Calculated properties

Task: estimate the r²SCAN result for Ca3MgCu (P21/m).
Answer: calculated band gap Eg 0.00 eV

Task: estimate the HSE06 result for Eu6IO12 (R-3, No. 148).
Answer: calculated band gap Eg 0.00 eV

Q: What does r²SCAN give for In4La3Sr (P4/mmm, No. 123)?
A: The calculated band gap Eg is 0.00 eV.

Task: estimate the r²SCAN result for ScNiPtGa (P-3m1).
Answer: calculated band gap Eg 0.00 eV